VPd₁₄Ga (space group P4/mmm), neutral point defect Ga_Pd (site 5 of 5), 32 atoms per supercell by SG4 -> mean density of states in a window of roughly ±0.4 eV centred on E_F 0.991 states/eV per atom
In4SeS (space group C2/m) by DFT (r2SCAN) -> mean density of states in a window of roughly ±0.4 eV centred on E_F 0.235 states/eV per atom
MgPt7Sb2P2 (space group C2/m), Sn substituting for Sb, 1 in 8 by DFT (r2SCAN) -> mean density of states in a window of roughly ±0.4 eV centred on E_F 0.375 states/eV per atom
Ba₅V₅O₁₄ (space group P3̄m1), point defect Ca_Ba (9-fold site), site fraction 1/5 by DFT (r2SCAN) -> mean density of states in a window of roughly ±0.4 eV centred on E_F 0.258 states/eV per atom, spin polarization near E_F 93.21 %, net spin magnetic moment per cell 7 Bohr magnetons, max. atomic spin moment m_s 1.874 Bohr magnetons
YAsO (space group Cm), point defect Cl_O, site fraction 1/10 by rev-vdW-DF2 -> mean density of states in a window of roughly ±0.4 eV centred on E_F 0.160 states/eV per atom
Mg₆InSn (space group P4/mmm), point defect Tl_In, site fraction 1/8 by r2SCAN+SOC (remark: doubtful) -> mean density of states in a window of roughly ±0.4 eV centred on E_F 0.422 states/eV per atom
TiNb₂Mo₅ (space group I4/mmm), point defect Hf_Ti, site fraction 1/4 by r2SCAN+SOC -> mean density of states in a window of roughly ±0.4 eV centred on E_F 0.755 states/eV per atom
ordered W₀.₇₅Mo₀.₂₅O₂ (space group Cm), neutral point defect V_W (site 1 of 3), 36 atoms per supercell by DFT (r2SCAN) -> mean density of states in a window of roughly ±0.4 eV centred on E_F 0.240 states/eV per atom
La₃RhAg₂In₃ (space group P31m), point defect Zn_In, site fraction 1/9 by DFT (r2SCAN) -> mean density of states in a window of roughly ±0.4 eV centred on E_F 0.833 states/eV per atom
Heusler ZrAu₂In, neutral point defect Au_Zr, 32 atoms per supercell by DFT (r2SCAN) -> mean density of states in a window of roughly ±0.4 eV centred on E_F 0.357 states/eV per atom
In4Ga2As3Sb3 (space group Pm), neutral Sb-on-As antisite (site 3 of 3), 24-atom cell by GAM -> mean density of states in a window of roughly ±0.4 eV centred on E_F 0.064 states/eV per atom
Mg₃Y₃PdCuAl (space group P3), neutral point defect V_Y, 27 atoms per supercell by BEEF-vdW -> mean density of states in a window of roughly ±0.4 eV centred on E_F 0.746 states/eV per atom
La₂Cu₂O₅ (space group Pbam), point defect Nb_La, site fraction 1/8 by r2SCAN+SOC -> mean density of states in a window of roughly ±0.4 eV centred on E_F 0.217 states/eV per atom
Sc₂HfTaC₄ (space group P2/m), neutral point defect Sc_Hf, 32 atoms per supercell by DFT-PBEsol -> mean density of states in a window of roughly ±0.4 eV centred on E_F 0.356 states/eV per atom
Zr₂AgS₄ (space group I4₁/amd) by mBEEF -> mean density of states in a window of roughly ±0.4 eV centred on E_F 0.399 states/eV per atom
RuN₂ (space group Pnnm), point defect Mo_Ru, site fraction 1/8 by HSEsol -> mean density of states in a window of roughly ±0.4 eV centred on E_F 0.206 states/eV per atom
V₃Mo₃Sb₂ (space group R32), point defect W_Mo, site fraction 1/12 by DFT (r2SCAN) -> mean density of states in a window of roughly ±0.4 eV centred on E_F 0.610 states/eV per atom
Au₃Bi₅Sb (space group P31m) by DFT-PBEsol -> mean density of states in a window of roughly ±0.4 eV centred on E_F 0.507 states/eV per atom
Ti6CuAl5 (space group Cmmm) by DFT (LDA) -> mean density of states in a window of roughly ±0.4 eV centred on E_F 0.940 states/eV per atom
Nb₂IrCo₃ (space group P6₃/mmc) by OFR2 (remark: doubtful: a missing or small moment may come from starting with too little spin, or none) -> mean density of states in a window of roughly ±0.4 eV centred on E_F 1.308 states/eV per atom
Sc₆S₂Se (space group C2/m) by DFT-PBEsol -> mean density of states in a window of roughly ±0.4 eV centred on E_F 0.971 states/eV per atom
HfAuCu₄ (space group F4̄3m) by r2SCAN-L -> mean density of states in a window of roughly ±0.4 eV centred on E_F 0.426 states/eV per atom
Y₃Cu₉Al₂ (space group C2/m) by hybrid DFT (HSE06) -> mean density of states in a window of roughly ±0.4 eV centred on E_F 0.421 states/eV per atom
Y₂Ru₃Cu (space group R3̄m), neutral point defect V_Ru, 24 atoms per supercell by DFT-PBEsol -> mean density of states in a window of roughly ±0.4 eV centred on E_F 0.887 states/eV per atom
Ca₂Au₃InAl₄ (space group P4̄m2), point defect Cd_In, site fraction 1/4 by DFT-PBEsol -> mean density of states in a window of roughly ±0.4 eV centred on E_F 0.417 states/eV per atom
CrIr₃ (space group Pmmn) by mBEEF -> mean density of states in a window of roughly ±0.4 eV centred on E_F 0.860 states/eV per atom
Pt₃Ag (space group I4/mmm), point defect Cd_Ag, site fraction 1/8 by BEEF-vdW -> mean density of states in a window of roughly ±0.4 eV centred on E_F 1.127 states/eV per atom
Y5Ir2Sb (space group Fmmm) by BEEF-vdW -> mean density of states in a window of roughly ±0.4 eV centred on E_F 0.885 states/eV per atom
Cu₂Al₅ (space group R3̄m), point defect Sn_Al (next to 12 Al), site fraction 1/35 by DFT (r2SCAN) -> mean density of states in a window of roughly ±0.4 eV centred on E_F 0.334 states/eV per atom
Ti₃Ge (space group Pm3̄n), neutral point defect V_Ge, 32 atoms per supercell by r2SCAN+SOC -> mean density of states in a window of roughly ±0.4 eV centred on E_F 1.339 states/eV per atom
FeIr₂Rh (space group Pmm2), neutral point defect V_Ir (next to 4 Fe, 6 Ir and 2 Rh), 32 atoms per supercell by DFT-PBEsol (remark: not the ground state) -> mean density of states in a window of roughly ±0.4 eV centred on E_F 1.164 states/eV per atom, spin polarization near E_F -5.15 %, net spin magnetic moment per cell 19.65 Bohr magnetons, max. atomic spin moment m_s 2.605 Bohr magnetons
MgIrRhAl (space group F4̄3m), neutral point defect Al_Ir, 32 atoms per supercell by AM05 -> mean density of states in a window of roughly ±0.4 eV centred on E_F 0.234 states/eV per atom